Simulation summary

formula & space group & case & theory & E_surf [J/m2] \\
\hline
Zn2Zr3O & P4132, No. 213 & (111) slab & r²SCAN & 1.70 \\